Computed values

1. NiNb₂O₄(SeO₃)₂ in P1̄, No. 2: r2SCAN+U maximum on-site magnetic moment 1.72 Bohr magnetons, μ_0M 0.00 T, FM stabilisation energy against the most favourable competing order -3 meV per magnetic atom
2. Zr₂Se in Pnnm, No. 58: r2SCAN+rVV10 magnetic moment per atom 0.00 Bohr magnetons per atom
3. CaSc₂Au₃ in P4/mmm, No. 123: r2SCAN meta-GGA magnetic moment per atom 0.00 Bohr magnetons per atom
4. RbLiZnO2 in I-4m2, (001) surface: r2SCAN+rVV10 ionization potential 1.82 eV